First-principles data

Ge1 Ni1 O2 [Pnma, orthorhombic] / HSE06+D3 (remark: relaxed again to a c axis 17% shorter than its try's) / bulk modulus: 48 GPa / shear modulus in HSE06: 32 GPa / Young's modulus in HSE06: 80 GPa